DFT results

Task: estimate the DFT-PBEsol result for Pd6Sb2P in P-62m, hexagonal.
Answer: volume 16.1 Å³/atom

Task: estimate the DFT-HSE06 result for the (101) surface of Au2ZnAt4 in I-42m (11.4 Å film).
Answer: ionization potential 5.69 eV